First-principles data

compound, case, theory, remark, apparent activation energy relative to the separated reactants [eV], activation energy from the adsorbed state [eV], "TS energy on the inhibited surface relative to that on the uninhibited surface, each at its best site [eV]"
amorphous HfO2 with 6.7 OH per nm², "reaction O-H* + HfCl4 → O-HfCl3* + HCl at a full inhibitor layer of benzoic acid (bound by PhCOOH + OH* → C7H5O2* + H2O; 5.0 per nm²), 1.19 nm² cell", rev-vdW-DF2//r²SCAN+rVV10, "not checked against measurements; from a constrained structure, not a true saddle; one patch of a glass that a learned potential made", 3.88, 4.26, 5.19